Calculated properties

Calculations on Co at the Σ13 (510)[001] symmetric tilt grain boundary in fcc Cu (1.02 solute atoms per nm²) with GGA-PBEsol (remark: the same calculation in r2SCAN missed its lab check; the functionals disagree on the sign) yield a minimum segregation energy over all sites, relative to the most stable bulk Cu site (negative if bound) of 0.21 eV.